First-principles data

Ba$_2$ZrGeO$_6$ [P4/mmm, No. 123]
functional: GGA-PBEsol
softest optical mode frequency at q = 0 (negative if unstable): -143.1 cm⁻¹
mean electronic dielectric constant ε$_∞$: 5.085
isotropically averaged refractive index n(λ → ∞): 2.255
optical anisotropy Δn (n$_e$ − n$_o$): -0.028

Cd3HgSTe3 [Pm], at 1.5 GPa
functional: HSE06 hybrid DFT
softest optical mode frequency at q = 0 (negative if unstable): 21.07 cm⁻¹

zabuyelite (Li2CO3) [C2/c]
functional: r2SCAN meta-GGA
softest optical mode frequency at q = 0 (negative if unstable): 96.87 cm⁻¹
κ$_l$,avg (300 K): 6.905 W/m·K
average lattice thermal conductivity of the isotopically pure crystal at 300 K: 6.956 W/m·K
lab value: thermal conductivity = 1.463 W/(m K) (solid)

Sr-La-Zn-In compound SrLaZn$_3$In [P3m1, No. 156]
functional: MACE-MPA-0 (machine-learned potential)
softest optical mode frequency at q = 0 (negative if unstable): 57.60 cm⁻¹

Zn$_2$GeTe$_4$ [I-42m, No. 121], [100] axis strained uniaxially by +0.75%
functional: MACE-MPA-0+D3(BJ) (machine-learned potential)
softest optical mode frequency at q = 0 (negative if unstable): 52.05 cm⁻¹

hcp Co [P6$_3$/mmc, No. 194], [1-100] axis strained by +2%, remaining dimensions unchanged
functional: GGA-PBEsol
softest optical mode frequency at q = 0 (negative if unstable): 158.0 cm⁻¹

yttrium palladium silicide (YPd$_6$Si) [P4/mmm, No. 123]
functional: MACE-MPA-0 (machine-learned potential)
softest optical mode frequency at q = 0 (negative if unstable): 39.53 cm⁻¹

GaSeF [R3m, No. 160], at 6 GPa
functional: PET-OMAD-S+D3(BJ) (machine-learned potential)
softest optical mode frequency at q = 0 (negative if unstable): 119.2 cm⁻¹